HSE06+D3(BJ) run on TaSn4S7Se3 (P3m1, no. 156), Ga substitutional on Sn (GaSn) (site 3 of 4), 1 out of 12 finished: density of states within about 0.4 eV of the Fermi level = 0.155 states/eV per atom
DFT-r2SCAN run on YNi4Sb2 (P42/mnm, no. 136) finished: lattice constant a = 7.496 Å, lattice constant c = 4.009 Å, density = 8.364 g/cm³, mean distance to the nearest neighbour = 2.568 Å, shortest distance between two atoms = 2.480 Å
DFT-r2SCAN run on Ti4Pt4Ge3Si (Cm, no. 8), neutral Pt-on-Ge antisite (PtGe) (site 1 of 3), 36-atom host supercell finished: calculated gap between filled and empty levels = 0.000 eV
DFT-HSE06 run on BaSr3S4(110) slab (P4/mmm, no. 123), 15.2 Å thick film finished: ionization potential = 4.9 eV